Computed values

α-cristobalite SiO2(101) with 4.9 single silanols per nm², band of the symmetric Si-C stretch of CH3 bonded to Si (mixed with the symmetric Si-O stretch of O bonded to two Si; one mode per cell) at the reacting site before the step O-SiMe3* + HfCl4 → O-HfCl3* + SiMe3Cl (earlier: SiMe3(NMe2) binds at O-H and loses NMe2 as HNMe2), 1.6 nm² cell by PBEsol (remark: not checked against measurements; less sure, as it couples to atoms that were held; rough, from few k-points) => IIR per cell (in-plane, x + y) 1.7 km/mol